First-principles data

According to r2SCAN+U+rVV10, triclinic RbCrSn2Cl8 (P-1) has a magnetic moment of 0.00 Bohr magnetons per atom.
At the r²SCAN level, orthorhombic TiFe3Co4 (Pmmm) shows a magnetic moment of 1.91 Bohr magnetons per atom.
According to r2SCAN+U, rhombohedral Zn2Al3CrO8 (R-3m) has a magnetic moment of 0.00 Bohr magnetons per atom.
At the r2SCAN+U level, spinel Ni3O4 shows a magnetic moment of 0.00 Bohr magnetons per atom.
At the r²SCAN level, orthorhombic TiCoGa2 (Cmcm) shows a magnetic moment of 0.00 Bohr magnetons per atom.
According to r²SCAN, orthorhombic Zr5Mn4Ga (Pmmm) has a magnetic moment of 0.00 Bohr magnetons per atom.
At the r²SCAN level, ScNbH4 (P4/mmm) shows a magnetic moment of 0.00 Bohr magnetons per atom.
At the r2SCAN+U level, triclinic SrZnV(PO4)2 (P-1) shows a magnetic moment of 0.00 Bohr magnetons per atom.
At the r2SCAN+U level, trigonal AcRhPuO6 (P312) shows a magnetic moment of 0.22 Bohr magnetons per atom.
According to r²SCAN, Ti3Ni2Ga4 (C2/m) has a magnetic moment of 0.21 Bohr magnetons per atom.
At the r2SCAN+rVV10 level, hexagonal La2NiBeI (P-6m2) shows a magnetic moment of 0.02 Bohr magnetons per atom.
At the r²SCAN level, orthorhombic Sc3Zr (Pmmn) shows a magnetic moment of 0.26 Bohr magnetons per atom.
According to r2SCAN+rVV10, PbInNpBr6 (P-31c) has a magnetic moment of 0.00 Bohr magnetons per atom.
At the r2SCAN+rVV10 level, orthorhombic CsLuFeS3 (Cmcm) shows a magnetic moment of 0.00 Bohr magnetons per atom.
At the r2SCAN+U level, monoclinic TlPu(AsO4)2 (C2/m) shows a magnetic moment of 0.25 Bohr magnetons per atom.
At the r²SCAN level, tetragonal NiRu2Pt2 (I4/mmm) shows a magnetic moment of 0.27 Bohr magnetons per atom.
At the r2SCAN+U+rVV10 level, monoclinic Na3VCl6 (C2) shows a magnetic moment of 0.20 Bohr magnetons per atom.
At the r²SCAN level, orthorhombic Sc3Fe4Ge4 (Immm) shows a magnetic moment of 0.00 Bohr magnetons per atom.
According to r²SCAN, monoclinic Sc4Zn2In5 (P2/m) has a magnetic moment of 0.04 Bohr magnetons per atom.
According to r2SCAN+rVV10, orthorhombic RbFeSeS (Immm) has a magnetic moment of 0.00 Bohr magnetons per atom.
At the r²SCAN level, tetragonal CaLaCo4P4 (P4/mmm) shows a magnetic moment of 0.30 Bohr magnetons per atom.
According to r²SCAN, monoclinic TlEuW2O8 (C2/c) has a magnetic moment of 0.50 Bohr magnetons per atom.
At the r²SCAN level, cubic Ti3Fe3N (Fd-3m) shows a magnetic moment of 0.62 Bohr magnetons per atom.
At the r²SCAN level, monoclinic Ta5Mn (C2/m) shows a magnetic moment of 0.00 Bohr magnetons per atom.
At the r²SCAN level, Nb2Ni9Cu (P4/mmm) shows a magnetic moment of 0.03 Bohr magnetons per atom.
According to r2SCAN+rVV10, trigonal LuFeBr (P-3m1) has a magnetic moment of 0.38 Bohr magnetons per atom.
According to r²SCAN, monoclinic Na3AuIn3O8 (C2/m) has a magnetic moment of 0.00 Bohr magnetons per atom.
According to r²SCAN, cubic MoFe4Rh (F-43m) has a magnetic moment of 1.51 Bohr magnetons per atom.
At the r²SCAN level, cubic ScNiRhGa (F-43m) shows a magnetic moment of 0.16 Bohr magnetons per atom.
At the r²SCAN level, monoclinic Zr3Co2Ge4 (C2/m) shows a magnetic moment of 0.00 Bohr magnetons per atom.
According to r²SCAN, rhombohedral Cu3V4Te8 (R3m) has a magnetic moment of 0.53 Bohr magnetons per atom.
At the r²SCAN level, triclinic Ni6Ir2Ga (P-1) shows a magnetic moment of 0.46 Bohr magnetons per atom.